When BaSe₂ (barium diselenide) (space group I4₁/amd) is calculated with r2SCAN+rVV10, the layer electron affinity is 2.86 eV, the layer thickness between outermost nuclei is 2.40 Å, the layer strain when freed is 0.0 %, the layer spacing in the crystal is 5.07 Å and the shortest contact between layers is 3.44 Å.
When C₃₂H₂₈Co₃N₆O₁₀ (space group P1̄) is calculated with r2SCAN+rVV10, the layer electron affinity is 2.28 eV, the layer net moment is 3 μB per formula unit, the layer thickness between outermost nuclei is 10.13 Å, the layer spacing in the crystal is 10.13 Å and the shortest contact between layers is 1.73 Å.
We ran r2SCAN+rVV10 on InGeSe₃ (space group P3̄1m) and found that its layer electron affinity is 4.46 eV, its layer thickness between outermost nuclei is 3.55 Å, its layer strain when freed is 0.0 %, its layer spacing in the crystal is 6.79 Å and its shortest contact between layers is 3.82 Å.
When BeBrF (space group P2₁/c) is calculated with r2SCAN+rVV10, the layer electron affinity is 1.32 eV, the layer thickness between outermost nuclei is 4.35 Å, the layer spacing in the crystal is 6.90 Å and the shortest contact between layers is 3.88 Å.